First-principles data

hexagonal tantalum(III) nitride (TaN) (P-6m2), P trapped at a vacancy of N, P next to 6 Ta and 8 N by r2SCAN meta-GGA → vibrational energy ħω of P in the fixed host (lowest of three modes) 63 meV, vibrational energy ħω of P in the fixed host (middle of three modes) 63 meV, vibrational energy ħω of P in the fixed host (highest of three modes) 69 meV